{"compound": "single Mo adatom on Au-substituted Ru(0001) (Au in 1/4 of the top layer)", "method": "r²SCAN+rVV10", "remark": "this method missed its lab check on metal adatoms; the slab's magnetism may be an artefact; the added element's arrangement is assumed", "ΔE_ads from the free atom (negative = exothermic) [eV]": -5.140}
{"compound": "lone Mo atom adsorbed on Cu(110) with both in-plane lattice constants expanded by 3%", "method": "RPBE", "remark": "the same calculation in r2SCAN+rVV10 missed its lab check on metal adatoms; the adatom is metastable, as it's lower once it enters or rearranges the surface", "ΔE_ads from the free atom (negative = exothermic) [eV]": -2.648}
{"compound": "a single Ru adatom on W(110) with Mn in a quarter of its top layer", "method": "PBEsol", "remark": "the same calculation in r2SCAN+rVV10 missed its lab check on metal adatoms; the added element's arrangement is assumed", "ΔE_ads from the free atom (negative = exothermic) [eV]": -7.562}
{"compound": "a single Mo adatom on Mo(110) under 1.5% of biaxial compression", "method": "r²SCAN+rVV10", "remark": "this method missed its lab check on metal adatoms", "ΔE_ads from the free atom (negative = exothermic) [eV]": -4.782}
{"compound": "carbon adatom on cobalt (0001)", "method": "r²SCAN+rVV10", "remark": "not checked against measurements", "ΔE_ads from the free atom (negative = exothermic) [eV]": -6.428}
{"compound": "Rh adatom (single) on Rh(111), top layer Rh_3W in composition", "method": "RPBE", "remark": "the same calculation in r2SCAN+rVV10 missed its lab check on metal adatoms; the program warned about an electronic state; the added element's arrangement is assumed", "ΔE_ads from the free atom (negative = exothermic) [eV]": -4.666}
{"compound": "one Cu adatom on 0.25 ML O/Ir(111)", "method": "r²SCAN+rVV10", "remark": "this method missed its lab check on metal adatoms; the added element's arrangement is assumed", "ΔE_ads from the free atom (negative = exothermic) [eV]": -3.266}